Within DFT (LDA), GaBiO4 (P3121) is found to have an average electron effective mass of 0.39 mₑ. K2AuAs (Cmcm) (-2% biaxial strain in the (001) plane) was studied in GLLB-SC, where its average electron effective mass equals 0.39 mₑ.